Calculated properties

[RPBE ΔSCF on r²SCAN+rVV10 geometries] pristine Ru(0001), S atom (in CH3O2S; bonded to 2 O and C, and to Ru of the surface) of reacted MeSO3H (split into CH3O2S (on Ru) and OH (on Ru)), adsorbate coverage of 0.99 per nm² (remark: its lab check passed, but had no case like this; other products may be lower): S 2p3/2 core-electron binding energy (CEBE) from EF on a scale anchored to one measured line = 166.14 eV
[HSE06 ΔSCF on r²SCAN+rVV10 geometries] hydroxylated (-111) surface of monoclinic HfO2 with 2.3 terminal and 2.3 bridging OH groups per nm², S atom (in CH3O3S; bonded to 3 O and C) of reacted MeSO3H (split into CH3O3S (on Hf) and H (on O)), adsorbate coverage of 0.76 per nm² (remark: its lab check passed, but had no case like this; other products may be lower): BE(S 2p3/2) relative to E_vac of the surface prior to adsorption (single-line experimental calibration) = 173.60 eV
[r²SCAN ΔSCF on r²SCAN+rVV10 geometries] bare β-Ga2O3(010), S atom (in C2H5S; bonded to C, and to 2 Ga of the surface) of reacted EtSH (split into C2H5S (on Ga) and H (on O)), coverage 0.73 per nm² (remark: its lab check passed, but had no case like this; the surface is metastable, as it has a lower form; other products may be lower): BE(S 2p3/2) relative to E_vac of the surface prior to adsorption (single-line experimental calibration) = 168.63 eV
[r²SCAN ΔSCF on r²SCAN+rVV10 geometries] bare C54-TiSi2(001), S atom (bonded to 2 C, and to Ti of the surface) of intact adsorbed thiophene, coverage 0.64 per nm² (remark: its lab check passed, but had no case like this; the thin slab distorts; the surface is metastable, as it has a lower form): S 2p3/2 core-electron binding energy (CEBE) from EF on a scale anchored to one measured line = 163.31 eV
[HSE06 ΔSCF on r²SCAN+rVV10 geometries] hydroxylated monoclinic ZrO2(-111), with 4.5 bridging OH per nm², S atom (in C6H5S; bonded to C, and to Zr of the surface; accepting an H bond from O) of reacted PhSH (split into C6H5S (on Zr) and H (on O)), coverage 0.75 per nm² (remark: its lab check passed, but had no case like this; other products may be lower): BE(S 2p3/2) relative to E_vac of the surface prior to adsorption (single-line experimental calibration) = 166.10 eV
[r²SCAN ΔSCF on r²SCAN+rVV10 geometries] SiO2 (amorphous, 4.1 surface OH per nm²), S atom (in CH3O3S; bonded to 3 O and C) of the adsorbed product of the step OH* + MeSO3H → O3SMe* + H2O, adsorbate coverage of 0.69 per nm² (remark: its lab check passed, but had no case like this; one small patch, and a learned potential made the glass; the surface is metastable, as it has a lower form; the product may have lower forms): BE(S 2p3/2) relative to E_vac of the surface prior to adsorption (single-line experimental calibration) = 174.92 eV
[HSE06 ΔSCF on r²SCAN+rVV10 geometries] clean β-Si3N4(0001) surface, S atom (bonded to H and C, and to Si of the surface) of intact adsorbed EtSH, adsorbate coverage of 0.67 per nm² (remark: its lab check passed, but had no case like this; the surface is metastable, as it has a lower form; at best metastable, as a reacted form is lower): BE(S 2p3/2) relative to E_vac of the surface prior to adsorption (single-line experimental calibration) = 170.37 eV
[HSE06 ΔSCF on r²SCAN+rVV10 geometries] Si(100)(2×1) with 0.5 ML OH and 0.5 ML H paired on each dimer, with OH confined to one side of the row, S atom (bonded to 2 Si of the surface) of adsorbed atomic S, adsorbate coverage of 0.85 per nm² (remark: its lab check passed, but had no case like this; a bond of the surface opens): BE(S 2p3/2) relative to E_vac of the surface prior to adsorption (single-line experimental calibration) = 166.26 eV
[r²SCAN ΔSCF on r²SCAN+rVV10 geometries] TiN(111) with a mixed O/OH termination (O:OH = 2:1) filling all sites of the next N layer, S atom (in F4S, which has no bond to the surface; bonded to 4 F) of reacted SF6 (split into F4S (with no bond to the surface) and 2 × F (on Ti)), adsorbate coverage of 1.08 per nm² (remark: its lab check passed, but had no case like this; an idealized termination; other products may be lower; a charge-transfer final state, so the main line may lie higher): S 2p3/2 core-electron binding energy (CEBE) from EF on a scale anchored to one measured line = 168.41 eV
[r²SCAN ΔSCF on r²SCAN+rVV10 geometries] pristine Mo(110), S atom (in C6H13S; bonded to C, and to 4 Mo of the surface) of reacted HexSH (split into C6H13S (on Mo) and H (on Mo)), adsorbate coverage of 0.89 per nm² (remark: its lab check passed, but had no case like this; other products may be lower): S 2p3/2 core-electron binding energy (CEBE) from EF on a scale anchored to one measured line = 162.91 eV
[RPBE ΔSCF on r²SCAN+rVV10 geometries] RuAl(110) (clean surface), S atom (in CH3S; bonded to C, and to 2 Ru of the surface) of reacted MeSH (split into CH3S (on Ru) and H (on Ru)), adsorbate coverage of 1.00 per nm² (remark: its lab check passed, but had no case like this; other products may be lower): S 2p3/2 core-electron binding energy (CEBE) from EF on a scale anchored to one measured line = 162.37 eV
[PBEsol ΔSCF on r²SCAN+rVV10 geometries] bare AlN(10-10), S atom (in C2H5S; bonded to C, and to 2 Al of the surface) of reacted EtSH (split into C2H5S (on Al) and H (on N)), coverage 1.08 per nm² (remark: its lab check passed, but had no case like this; other products may be lower): BE(S 2p3/2) relative to E_vac of the surface prior to adsorption (single-line experimental calibration) = 167.11 eV
[PBEsol ΔSCF on r²SCAN+rVV10 geometries] bare Rh(111), S atom (in C2H5S; bonded to C, and to 3 Rh of the surface) of reacted EtSH (split into C2H5S (on Rh) and H (on Rh)), coverage 1.01 per nm² (remark: its lab check passed, but had no case like this; other products may be lower): S 2p3/2 core-electron binding energy (CEBE) from EF on a scale anchored to one measured line = 162.99 eV
[RPBE ΔSCF on r²SCAN+rVV10 geometries] pristine W(110), S atom (bonded to 3 W of the surface) of reacted thiophene (split into C4H4 (on W) and S (on W)), adsorbate coverage of 0.88 per nm² (remark: its lab check passed, but had no case like this; other products may be lower): S 2p3/2 core-electron binding energy (CEBE) from EF on a scale anchored to one measured line = 161.71 eV
[r²SCAN ΔSCF on r²SCAN+rVV10 geometries] adsorbate-free (111) surface of CoSi2 with Si/Co/Si as its top three atomic layers, S atom (bonded to 3 Si of the surface) of adsorbed atomic S, adsorbate coverage of 0.91 per nm² (remark: its lab check passed, but had no case like this; a bond of the surface opens): S 2p3/2 core-electron binding energy (CEBE) from EF on a scale anchored to one measured line = 161.64 eV
[r²SCAN ΔSCF on r²SCAN+rVV10 geometries] pristine Co(0001), S atom (in C6H5S; bonded to C, and to 2 Co of the surface) of reacted PhSH (split into C6H5S (on Co) and H (on Co)), adsorbate coverage of 1.19 per nm² (remark: its lab check passed, but had no case like this; other products may be lower): S 2p3/2 core-electron binding energy (CEBE) from EF on a scale anchored to one measured line = 162.29 eV
[r²SCAN ΔSCF on r²SCAN+rVV10 geometries] surface-hydroxylated (0001) α-Al2O3 (areal density of bridging OH = 15.3 nm⁻²), S atom (in CH3O3S; bonded to 3 O and C; accepting 2 H bonds from O) of the adsorbed product of the step OH* + MeSO3H → O3SMe* + H2O, adsorbate coverage of 0.73 per nm² (remark: its lab check passed, but had no case like this; the product may have lower forms): BE(S 2p3/2) relative to E_vac of the surface prior to adsorption (single-line experimental calibration) = 172.75 eV
[RPBE ΔSCF on r²SCAN+rVV10 geometries] clean, distorted cubic TaN(100) surface, S atom (in SH; bonded to H, and to 2 Ta of the surface) of reacted H2S (split into SH (on Ta) and H (on Ta)), adsorbate coverage of 0.65 per nm² (remark: its lab check passed, but had no case like this; the thin slab distorts; the surface is metastable, as it has a lower form; the slab is probably too thin, so it may be 0.4 eV off; other products may be lower): S 2p3/2 core-electron binding energy (CEBE) from EF on a scale anchored to one measured line = 162.63 eV
[PBEsol ΔSCF on r²SCAN+rVV10 geometries] gaseous carbonyl sulfide (COS), S atom (bonded to C), isolated molecule: S 2p3/2 binding energy (referenced to the vacuum level, calibrated to one measured line) = 170.70 eV, sulfur 2p3/2 core-electron binding energy shift (ΔCEBE) from S bonded to 2 H in gaseous H2S = 0.50 eV
[HSE06 ΔSCF] SiO2/Si(001) (model 3), added S atom (bonded to 2 Si at 2.12 Å with an angle of 114°; 1.9 Å into the Si from the interface) at a regular Si-Si bond with added S (charge 0; 1.5 Å into the Si from the interface) in a stack (remark: atoms' shifts narrowly missed their lab check; one small model of the interface): E_VBM(Si) − ECL(S 2p3/2), calibrated to one experimental line = 161.40 eV
[HSE06 ΔSCF on r²SCAN+rVV10 geometries] gaseous benzenethiol (PhSH), S atom (bonded to H and C), free molecule: S 2p3/2 binding energy (referenced to the vacuum level, calibrated to one measured line) = 169.42 eV, sulfur 2p3/2 core-electron binding energy shift (ΔCEBE) from S bonded to 2 H in gaseous H2S = -0.78 eV
[r²SCAN ΔSCF on r²SCAN+rVV10 geometries] pristine Ir(111), S atom (bonded to 3 Ir of the surface) of reacted COS (split into CO (on Ir) and S (on Ir)), adsorbate coverage of 0.98 per nm² (remark: its lab check passed, but had no case like this; other products may be lower): S 2p3/2 core-electron binding energy (CEBE) from EF on a scale anchored to one measured line = 161.98 eV
[RPBE ΔSCF on r²SCAN+rVV10 geometries] NiAl(110) (clean surface), S atom (bonded to 2 O, and to Ni of the surface) of intact adsorbed SO2, adsorbate coverage of 1.08 per nm² (remark: its lab check passed, but had no case like this): S 2p3/2 core-electron binding energy (CEBE) from EF on a scale anchored to one measured line = 164.47 eV
[r²SCAN ΔSCF on r²SCAN+rVV10 geometries] zinc-blende ZnS(110), with one H2S for each top Zn, a third of them split into SH and H, surface S atom (bonded to H and 3 Zn; 2.2 Å below the surface's top heavy atom; one of 2 alike) (remark: its lab check passed, but had no case like this; the surface is metastable, as it has a lower form): S 2p3/2 binding energy (referenced to the vacuum level, calibrated to one measured line) = 167.68 eV, ΔBE(S 2p3/2) vs. the substrate peak = 1.31 eV, initial-state part of BE(S 2p3/2) − BE(substrate S 2p3/2) = 0.82 eV, final-state contribution to the S 2p3/2 core-level shift relative to the substrate peak = 0.49 eV